Simulation summary

Formula & System & Method & Remark & Ionic contribution to the polarization based on formal charges [μC/cm2] \\
\hline
perovskite BaTiO3:La,Al (3 La_Ba + 3 Al_Ti per 8 f.u.) & unstressed Cm phase, single quasi-random configuration, pseudocubic frame with a ≤ b ≤ c & LDA & not checked against measurements; the cell is polar, so this may be a frozen ferroelectric's response; includes local shifts around the defects & 2.2 \\
perovskite CaTiO3:Nd,Al (2 Nd_Ca + 2 Al_Ti per 8 f.u.) & one quasi-random supercell, stress: none, space group: Pm, pseudocubic axes: a ≤ b ≤ c & LDA & not checked against measurements; the perovskite cell's tilts and polarity may come from its cation order; the cell is polar, so this may be a frozen ferroelectric's response; includes local shifts around the defects & 2.5 \\
8-formula-unit perovskite BaTiO3 cell containing 1 Ga and 1 Ta in place of Ti atoms & most favorable arrangement found, cell and ions relaxed, space group Cm (No. 8), referred to pseudo-cubic axes a ≤ b ≤ c & r2SCAN+rVV10 & not checked against measurements; the cell is polar, so this may be a frozen ferroelectric's response; includes local shifts around the defects & 15.6 \\
rutile cell of 16 TiO2 formula units with substitution of 1 Lu for Ti and 1 F for O & most stable ordering identified (Cm), optimized at zero stress, undistorted rutile axes labeled so that a ≤ b & PBEsol & not checked against measurements; the rutile cell can't hold a distortion that may lower it; the cell is polar, so this may be a frozen ferroelectric's response; undoped rutile TiO2 comes out much too soft; includes local shifts around the defects & 5.6 \\